Computed values

According to DFT (r2SCAN), TlSr2MoReTcO12 (C2/c) has a ρ of 5.61 g/cc, an energy relative to competing phases of 12 meV atom⁻¹ and a cohesive energy per atom of 5.51 eV atom⁻¹.
According to DFT (r2SCAN), HgIn15O24 (P-1, no. 2) has a ρ of 7.25 g/cc and a cohesive energy per atom of 4.34 eV atom⁻¹.
At the DFT (r2SCAN) level, Pd5SnTe2 (I4/mmm) shows a ρ of 9.49 g/cc, a cohesive energy per atom of 3.84 eV atom⁻¹ and a N(EF) of 0.515 per eV per atom.
At the r2SCAN+rVV10 level, NaCaSn3GeAs4 (R3m, no. 160) shows a ρ of 5.32 g/cc, an energy relative to competing phases of 31 meV atom⁻¹, a cohesive energy per atom of 3.45 eV atom⁻¹ and a N(EF) of 0.14 per eV per atom.
According to DFT (r2SCAN), Ag3AlO4 (P-43n, no. 218) has a ρ of 6.70 g/cc, an energy relative to competing phases of 129 meV atom⁻¹, a cohesive energy per atom of 3.99 eV atom⁻¹ and a N(EF) of 0.46 per eV per atom.
At the r2SCAN+U level, Bi4V2W2O17 (P1, no. 1) shows a ρ of 7.37 g/cc and an energy relative to competing phases of 39 meV atom⁻¹.
According to DFT (r2SCAN), ordered W0.5Mo0.5B (Pmc21, no. 26) has a ρ of 12.08 g/cc, an energy relative to competing phases of 37 meV atom⁻¹, a cohesive energy per atom of 6.92 eV atom⁻¹ and a N(EF) of 0.46 per eV per atom.
According to r2SCAN+rVV10, NaSr2Mg2O2F5 (I4/mmm) has a ρ of 4.08 g/cc, an energy relative to competing phases of 162 meV atom⁻¹ and a cohesive energy per atom of 5.05 eV atom⁻¹.
According to DFT (r2SCAN), Ta2V4O13 (C2/m, no. 12) has a ρ of 5.39 g/cc, an energy relative to competing phases of 51 meV atom⁻¹ and a cohesive energy per atom of 6.52 eV atom⁻¹.
According to DFT (r2SCAN), Ba13W10O39 (R-3m) has a ρ of 8.20 g/cc, an energy relative to competing phases of 40 meV atom⁻¹, a cohesive energy per atom of 6.32 eV atom⁻¹ and a N(EF) of 0.11 per eV per atom.
According to DFT (r2SCAN), Mg6ScHf5N12 (F222) has a ρ of 7.80 g/cc, an energy relative to competing phases of 35 meV atom⁻¹, a cohesive energy per atom of 5.95 eV atom⁻¹ and a N(EF) of 0.19 per eV per atom.
According to DFT (r2SCAN), La2Y68Hf3Mo11O144 (P1, no. 1) has a ρ of 5.50 g/cc, an energy relative to competing phases of 14 meV atom⁻¹ and a cohesive energy per atom of 6.98 eV atom⁻¹.